crystal  system  functional  remark  energy of the heaped or upright form less the flat-lying form [eV]
Cu_3 cluster on the clean GaAs(110) surface  non-reacted adsorption configuration  r2SCAN+rVV10  this method missed its lab check; an atom lies within the surface  0.01